First-principles data

1. alpha-cesium antimony chloride (P321), point defect Pb(Sb), substitution level 1/4: PBE (remark: doubtful: it includes the strain energy of another functional's geometry) substitution energy 0.29 eV
2. Li6CdTl5 (P3m1), Ge substituting for Tl (site 5 of 5), 1 in 15: PET-OMAD-S (machine-learned potential) substitution energy 0.00 eV
3. C2SiTi (P3m1), point defect Ta(Ti) (site 1 of 3), substitution level 1/9: PBEsol substitution energy 0.35 eV
4. C2Hf4N3Ti (Cm), point defect Ta(Hf) (site 2 of 4), substitution level 1/12: PET-MAD-S 1.6 (machine-learned potential) substitution energy 0.63 eV
5. Ge3Si2Sn (Cm), point defect C(Ge) (next to 2 Si and 2 Sn), +2.4% biaxial strain in the (001) plane, 1/15 doping: PBE (remark: doubtful) substitution energy 1.85 eV
6. sillimanite (Al2O5Si), point defect Cd(Al) (4-fold site), substitution level 1/8: SevenNet-0 (machine-learned potential) substitution energy 7.42 eV
7. δ-molybdenum mononitride (P6_3mc), point defect W(Mo) (site 2 of 2), substitution level 1/16: LDA (remark: doubtful: it includes the strain energy of another functional's geometry) substitution energy 0.36 eV
8. TaSi2 (P3112), Sb substituting for Si, 1 in 18: PBEsol substitution energy 1.84 eV
9. Cd2HgSTe2 (P3m1), point defect I(Te) (next to 1 Cd and 3 Hg), substitution level 1/8: PET-OMat-S+D3(BJ) (machine-learned potential) substitution energy -0.40 eV
10. InSb3Se2Te4 (P1), S substituting for Se (next to 1 In and 2 Sb), 1 in 6: PET-OMat-S+D3(BJ) (machine-learned potential) substitution energy -0.05 eV
11. InCu3O2 (R-3m), Pb substituting for In, 1 in 4: PBE substitution energy 0.45 eV
12. WSeTe, Cl substituting for Se in a sheet, 1 in 12: r2SCAN (remark: doubtful) substitution energy 1.02 eV
13. Al5BN4P2 (P3m1), point defect S(P) (3-fold site), substitution level 1/8: LDA substitution energy 0.75 eV
14. orthorhombic tungsten diphosphide, point defect S(P) (4-fold site), substitution level 1/24: PBEsol substitution energy 0.29 eV
15. In2N5Sc3 (C2/m), point defect Zr(In), substitution level 1/6: LDA (remark: doubtful: it includes the strain energy of another functional's geometry) substitution energy -4.27 eV
16. BiIn2SbTe6 (Cm), Cd substituting for In (site 2 of 2), 1 in 6: PBE+D3(BJ) substitution energy 0.23 eV
17. S2Te2VW (P3m1), point defect Bi(Te) (next to 3 V), substitution level 1/8: PBE+D3(BJ) substitution energy 0.82 eV
18. Al2InN3 (P3m1), point defect Cd(Al) (site 2 of 4), substitution level 1/12: PET-OMat-S+D3(BJ) (machine-learned potential) substitution energy 4.84 eV
19. HfSe2Te2Zr (P3m1), point defect I(Se) (next to 3 Hf), substitution level 1/8: PET-OMat-S (machine-learned potential) (remark: doubtful: it includes the strain energy of another functional's geometry) substitution energy 0.61 eV
20. As2Ga3P (P3m1), point defect C(P), in-plane biaxial strain of +0.5%, (0001) orientation (pseudocubic {111}), 1-in-4 substitution: LDA (remark: doubtful: it includes the strain energy of another functional's geometry) substitution energy 3.48 eV
21. As2Ga3N (P3m1), point defect Se(As) (site 1 of 2), substitution level 1/8: PBE (remark: doubtful: it includes the strain energy of another functional's geometry) substitution energy -0.51 eV
22. TiSeTe, I substituting for Te in a sheet, 1 in 12: PBE substitution energy -0.25 eV
23. Co3InSnS2 (R-3m), Bi substituting for Sn, 1 in 4: SevenNet-0 (machine-learned potential) substitution energy 0.63 eV
24. Sn2GeSiO8 (Cmm2), Al substituting for Sn (site 2 of 2), 1 in 4: PBE (remark: doubtful) substitution energy -2.13 eV